DFT-r2SCAN predicts that a Cd substitutional on Al (site 2 of 2) in ordered Sc$_{4.5}$Al$_{1.5}$N (P$\bar{3}$m1) (substitution level 1/6) has an a-axis length of 6.262 Å, a lattice constant c of 7.687 Å, an average distance from the impurity site to the 12 nearest atoms of 3.148 Å and a relative change in volume per atom of 0.602 %.
PBEsol0 gives the neutral H vacancy in LiF$_2$H (R$\bar{3}$m) (32 atoms per supercell) a theoretical widest DOS gap near the Fermi level E$_F$ of 6.443 eV, a theoretical energy of the lowest unoccupied state relative to the highest occupied state of 4.742 eV, a net spin magnetisation per cell of 1 Bohr magnetons and a highest spin magnetic moment among all atomic sites of 0.460 Bohr magnetons.
DFT-PBEsol gives the neutral Zn vacancy (site 1 of 4) in ordered Hf$_{0.25}$Zr$_{0.75}$Zn$_2$ (P3m1) (supercell size: 36 atoms, reference: pure elements) a formation energy E$_f$ of 2.15 eV.
DFT-HSE06 predicts that a neutral P interstitial in Sr$_4$PtPd$_5$P$_6$ (Immm) (32 atoms per supercell) has a density of states N(E) averaged over approximately E$_F$ ± 0.4 eV of 0.226 states/eV per atom.
DFT-PBEsol predicts that a (100) slab of MgPtGa$_3$ (I4mm) (7.6 Å thick film) has a surface energy of 1.00 J m-2.
DFT (LDA) gives a Se substitutional on Sb in Ga$_4$NAs$_2$Sb (I$\bar{4}$) (substitution level 1/4) a theoretical energy of the lowest unoccupied state relative to the highest occupied state of 0.000 eV.
DFT (LDA) gives a (0001) slab of Fe$_7$Co$_2$ (P$\bar{3}$m1) (21.8 Å thick film) a magnetic moment per atom of 2.32 μB/atom.
EV93 predicts that a (10$\bar{1}$0) slab of Ti$_3$TaSn$_2$ (P$\bar{3}$m1) (16.1 Å thick film) has a work function Φ of 3.73 eV.